Hf3Si on top of a-Al2O3 by r2SCAN (remark: a learned potential made the glass) -> work function of the metal surface exposed by separating the interface 3.44 eV, ideal work of separation with unrelaxed surfaces 2.95 J m⁻²
BAs (111)A (F-43m)/K3P (0001) (P63/mmc) junction, fit 4 by r2SCAN+rVV10 with HSE06 band edges -> valence band step from the substrate to the film -0.115 eV, conduction band step from the substrate to the film 0.766 eV
VSi2/CdZnTe2 (110) interface by r2SCAN with HSE06 band edges (remark: this method failed a lab check: a barrier's change between two contacts on one III–V crystal; this method failed a lab check: a barrier's change between two nitrides or other such compounds on Si or Ge) -> n-type Schottky barrier 0.469 eV, p-type Schottky barrier 1.01 eV
GaN (10-10) (P63mc)/CaMoO4 (101) (I41/a) junction by r2SCAN+rVV10 -> W_sep 1.00 J m⁻², shortest distance across the interface 1.94 Å, interfacial dipole 1.62 eV
Cmcm ZrGe2(010) on Fm-3m TaN(100), fit 2 by r2SCAN+rVV10 -> W_sep 2.46 J m⁻², shortest distance across the interface 2.69 Å, junction contact potential 2.01 eV
La2O2S (01-11) (P-3m1)/Ge (100) (Fd-3m) junction, fit 2 by r2SCAN+rVV10 -> shortest distance across the interface 2.05 Å, interfacial dipole -1.97 eV
As1 In1 Te1 Zn1 (space group #160) by r2SCAN -> average volume per atom 28.6 Å^3/atom
Ni2 Ti3 Zn3 (space group #123) by r2SCAN -> theoretical band-gap energy 0.00 eV
R-3m RbSmSe2(10-11) on Pnma Sb2Se3(101) by r2SCAN+rVV10 -> W_sep 0.430 J m⁻², shortest distance across the interface 2.58 Å, interfacial dipole -1.52 eV
FeGa on top of a-HfO2 by r2SCAN (remark: a learned potential made the glass) -> work function of the metal surface exposed by separating the interface 4.45 eV, ideal work of separation with unrelaxed surfaces 0.935 J m⁻²
Sb2S3 (100) (Pnma)/BaTiO3 (010) (Amm2) junction by r2SCAN+rVV10 with HSE06 band edges -> valence band step from the substrate to the film 1.64 eV, conduction band step from the substrate to the film -0.0897 eV
SrIn2P2 (0001) (P63/mmc)/BAs (111)B (F-43m) junction by r2SCAN+rVV10 with HSE06 band edges -> valence band step from the substrate to the film 0.202 eV, conduction band step from the substrate to the film -0.550 eV